Simulation summary

Crystal, Symmetry, System, Functional, Remark, Result
Ti2Nb5Mo4, I4/mmm, -, DFT (r2SCAN), -, modulus of elasticity in shear 19 GPa; Young's modulus E 55 GPa
Cu3Au-type Zr3In, -, -, DFT (r2SCAN), -, modulus of elasticity in shear 55 GPa; Young's modulus E 140 GPa
Hf2Zn, I4/mmm, -, DFT (r2SCAN), -, net magnetization 0.00 μB/atom
Ruddlesden-Popper Ba4Zr3S10, I4/mmm, -, "MPB, on r2SCAN+rVV10 with the gap of HSE06", the shortest wavelength that was tried, min. wavelength for anomalous dispersion (negative β2) in a waveguide 1161 nm
ordered CaSn0.5Si0.5As2, I-4, -, r2SCAN+rVV10, -, formation enthalpy -0.65 eV per atom
orthorhombic palladium monosilicide, -, (013) facet, DFT (r2SCAN), -, E_surf 1.28 J m⁻²
CdIn4I6, P4/mnc, -, hybrid DFT (HSE06), -, smallest HSE06 direct gap between the first and second conduction bands near the band edge (up to 5 eV) 0.38 eV
Rh7Ir2, P-31m, -, vdW-DF-cx, -, V/N 13.7 Å³ per atom
Mg2CdTe3, Imm2, -, r2SCAN+rVV10, -, formation enthalpy -0.86 eV per atom
CuAl2-type Ta2Ni, -, "wavelength: 633, thickness: 10", "r2SCAN, for the best-conducting or the mean polarisation", above a zero of ε1 at 1.19 eV that is too damped to count, energy of the first plasmon for the polarisation of highest conductivity or averaged over polarisations 9.02 eV
NOCl, P21/c, -, BSE on r2SCAN, -, linear dichroism in N K-edge XAS 14.81 Mb; Bethe-Salpeter exciton binding energy Eb of the first N 1s absorption peak 4.6 eV
Ti4GaC3 MAX phase, -, spin-orbit: if heavy, DFT (r2SCAN), -, "electrical resistivity of a square nanowire 8 nm wide at 300 K (r2SCAN, with any SOC correction) 30.2 uOhm cm"
RuP, Pnma, -, time-dependent r2SCAN, -, energy loss at the strongest EEL peak by time-dependent density functional theory 24.8 eV
Pd13Te3, Fd-3m, -, DFT (r2SCAN), -, incompressibility 148 GPa
lithium nickel vanadate (LiNiVO4), Imma, (001) facet, r2SCAN+U, -, E_surf 0.88 J m⁻²
wurtzite gallium antimonide, -, (10-10) facet, DFT (r2SCAN), -, E_surf 0.47 J m⁻²
ZnV13O18, P1, -, "Meep, on r2SCAN+U with the gap of HSE06", -, extinction ratio of the wire grid at 193 nm 19.1 dB; wire-grid transmittance T at λ = 193 nm 36 %
Zr2CoNi, Fm-3m, -, DFT (r2SCAN), -, formation enthalpy -0.30 eV per atom
Ag2FeSnSe4, I-42m, -, DFT (r2SCAN), -, D_calc 5.58 g/cm^3; energy above the convex hull of competing phases 22 meV per atom; cohesive energy Ec 3.28 eV per atom
Ca5Al2, P21/m, -, DFT (r2SCAN), -, incompressibility 27 GPa
Pb4Bi, R-3m, -, optB86b-vdW, -, V/N 31.0 Å³ per atom
Zn2TeO5, C2/c, -, G0W0@r2SCAN (with r2SCAN's spin-orbit coupling added), -, "minimum vertical band gap from one-shot GW with spin-orbit coupling 3.80 eV; theoretical Eg,dir − Eg (G0W0+SOC) 0.23 eV"
La3ScS6, Pnnm, -, hybrid DFT (HSE06), -, formation enthalpy -2.38 eV per atom
YRuCu, Imma, -, DFT (r2SCAN), -, D_calc 8.27 g/cm^3; energy above the convex hull of competing phases -5 meV per atom; cohesive energy Ec 5.05 eV per atom; DOS(EF) 0.56 per eV per atom